First-principles data

HSE06 predicts that the Pt-Se pair (Pt_{Si}–Se_{Si}) in Si (charge 0, spin 1, about C3v symmetry, nucleus: Pt with 3 Si at 2.31 to 2.32 Å and 1 Se at 2.50 Å, part of the defect and with the most spin) (remark: transition-metal guests' couplings missed their lab check; the ground state is unsure; sensitive to the k-mesh; rough, as it's sensitive to the k-mesh; the orbital term is left out, and may be large) has an anisotropic ¹⁹⁵Pt hyperfine coupling constant b (A∥ = a + 2b) of -149 MHz. DD-PBE0 on HSE06 geometries gives Pt on Ga's site in zinc-blende GaAs (space group F-43m) (charge -2, spin 1/2, about Cs symmetry, nucleus: Pt with 4 As at 2.41 to 2.42 Å, part of the defect and with the most spin) (remark: transition-metal guests' couplings missed their lab check; the orbital term is left out, and may be large) an anisotropic ¹⁹⁵Pt hyperfine coupling constant b (A∥ = a + 2b) of 213 MHz.